DFT results

Co2NiZn [P4/mmm] by GGA-PBE -> net spin moment 0.90 μ_B/atom
SrZrNi4P4 [C2/m], -1% biaxial strain in the (100) plane by PET-OMat-S (machine-learned potential) -> total energy per atom referenced to zero strain 1.933 meV/atom, average in-plane stress (σ_xx + σ_yy)/2 (tensile > 0) -2.203 GPa
Sn3S4Se2 [No. 164], +1.5% biaxial strain in the (0001) plane by PBE+D3(BJ) -> mean atomic volume 23.8 A^3/atom
NiBNP [P-6m2], +1.2% biaxial strain in the (0001) plane by rev-vdW-DF2 -> unit-cell parameter a 3.186 Å, cell parameter along the c axis 6.293 Å, density 3.436 g/cm3, mean NN distance 1.839 Å, shortest P nearest-neighbour distance 1.839 Å, maximum distance from P to its first-shell neighbors 1.839 Å
CuAl [R-3m] by GGA-PBE -> density 5.440 g/cm3, mean NN distance 2.612 Å, unit-cell parameter a 2.784 Å, cell parameter along the c axis 12.35 Å, mean Cu-site bond distance (CN = 12) 2.698 Å; vs measured: CuAl (body-centered orthorhombic): density 5.13 g/cm³
CuAsBr4 [No. 12], at 1 GPa by PBE+D3(BJ) -> lowest zone-center optical phonon frequency (negative if imaginary) -38.76 cm-1
SnMoSSe3 [No. 156] by PBE+D3(BJ) -> mean atomic volume 21.4 A^3/atom
Cs4InVP4 [No. 23], +2.25% shear strain between [010] and [100] by r²SCAN -> theoretical min. direct gap 0.574 eV
MgZn [No. 187] by GGA-PBEsol -> lowest zone-center optical phonon frequency (negative if imaginary) 161.6 cm-1
PtBrCl [No. 9] by rev-vdW-DF2 (remark: doubtful) -> hole conductivity effective mass (directional harmonic mean) 1.737 m₀
GeBiSbSe4 [No. 160] by LDA -> mean atomic volume 25.0 A^3/atom
TaNb3As2P2 [No. 25], -3.6% biaxial strain in the (001) plane, other dimensions held by GGA-PBEsol -> total energy per atom referenced to zero strain 71.97 meV/atom, average in-plane stress (σ_xx + σ_yy)/2 (tensile > 0) -20.88 GPa